DFT results

compound	space group	theory	result
Cd5SSe3Te	R3m	Stillinger-Weber (force field)	modulus of rigidity (Hill average) 28.91 GPa; isotropic Young's modulus in the Voigt–Reuss–Hill (VRH) scheme 73.05 GPa; single-crystal elastic constant C11 90.43 GPa; single-crystal elastic constant C12 31.88 GPa; single-crystal elastic constant C13 29.98 GPa; single-crystal elastic constant C33 98.56 GPa
LuClI2	No. 11	rVV10	modulus of rigidity (Hill average) 8.43 GPa; isotropic Young's modulus in the Voigt–Reuss–Hill (VRH) scheme 21.97 GPa; max. Γ phonon freq. (computed cell) 224.1 1/cm; VRH Poisson's ratio 0.303
ScRhAu4	C2/m	PET-OMAD-S (machine-learned potential)	modulus of rigidity (Hill average) 47.83 GPa; isotropic Young's modulus in the Voigt–Reuss–Hill (VRH) scheme 130.9 GPa; VRH Poisson's ratio 0.368; polycrystalline longitudinal elastic wave velocity vl 3.824 km/s; vt (polycrystal) 1.746 km/s; Debye temperature ΘD from the average sound velocity 230.1 K
Ru3WTi4	No. 123	MACE-MPA-0 (machine-learned potential)	modulus of rigidity (Hill average) 94.06 GPa; isotropic Young's modulus in the Voigt–Reuss–Hill (VRH) scheme 245.3 GPa; single-crystal elastic constant C11 371.4 GPa; single-crystal elastic constant C12 130.0 GPa; single-crystal elastic constant C13 120.5 GPa; single-crystal elastic constant C33 395.1 GPa
Al2RuTi	No. 187	PET-OMAD-S (machine-learned potential)	modulus of rigidity (Hill average) 74.30 GPa; isotropic Young's modulus in the Voigt–Reuss–Hill (VRH) scheme 187.5 GPa; single-crystal elastic constant C11 196.7 GPa; single-crystal elastic constant C12 77.44 GPa; single-crystal elastic constant C13 96.22 GPa; single-crystal elastic constant C33 265.1 GPa
Y3Si2N3O4	I-4m2	PBEsol	modulus of rigidity (Hill average) 127.8 GPa; isotropic Young's modulus in the Voigt–Reuss–Hill (VRH) scheme 322.1 GPa; single-crystal elastic constant C11 367.4 GPa; single-crystal elastic constant C12 173.2 GPa; single-crystal elastic constant C13 167.2 GPa
Ga2AlP2Sb	No. 8	LDA	modulus of rigidity (Hill average) 45.57 GPa; isotropic Young's modulus in the Voigt–Reuss–Hill (VRH) scheme 114.0 GPa; VRH Poisson's ratio 0.250; Vickers hardness (empirical model) 6.880 GPa; polycrystalline longitudinal elastic wave velocity vl 5.603 km/s
CuAuSc	No. 63	PET-OMat-S (machine-learned potential)	modulus of rigidity (Hill average) 36.77 GPa; isotropic Young's modulus in the Voigt–Reuss–Hill (VRH) scheme 98.88 GPa; VRH Poisson's ratio 0.344; polycrystalline longitudinal elastic wave velocity vl 4.013 km/s; vt (polycrystal) 1.954 km/s; Debye temperature ΘD from the average sound velocity 251.5 K
AlV2	No. 139	PET-MAD-S 1.6 (machine-learned potential)	modulus of rigidity (Hill average) 69.08 GPa; isotropic Young's modulus in the Voigt–Reuss–Hill (VRH) scheme 178.8 GPa; single-crystal elastic constant C11 213.7 GPa; single-crystal elastic constant C12 140.0 GPa; single-crystal elastic constant C13 98.69 GPa; single-crystal elastic constant C33 207.4 GPa
Ag2Pt3Pd3	No. 12	EAM (force field)	modulus of rigidity (Hill average) 58.98 GPa; isotropic Young's modulus in the Voigt–Reuss–Hill (VRH) scheme 162.5 GPa; max. Γ phonon freq. (computed cell) 227.6 1/cm; energy relative to the composition-weighted average of Pd3Ag and Pt3Ag in their Cmmm forms 35.02 meV per atom; VRH Poisson's ratio 0.378; polycrystalline longitudinal elastic wave velocity vl 4.393 km/s
In4PAsSb2	No. 156	PBEsol	modulus of rigidity (Hill average) 21.89 GPa; isotropic Young's modulus in the Voigt–Reuss–Hill (VRH) scheme 57.23 GPa; single-crystal elastic constant C11 79.48 GPa; single-crystal elastic constant C12 38.35 GPa; single-crystal elastic constant C13 28.12 GPa; single-crystal elastic constant C33 97.56 GPa
PbHgS	No. 156	PBEsol	modulus of rigidity (Hill average) 11.62 GPa; isotropic Young's modulus in the Voigt–Reuss–Hill (VRH) scheme 30.47 GPa; single-crystal elastic constant C11 50.46 GPa; single-crystal elastic constant C12 18.12 GPa; single-crystal elastic constant C13 20.49 GPa; single-crystal elastic constant C33 29.67 GPa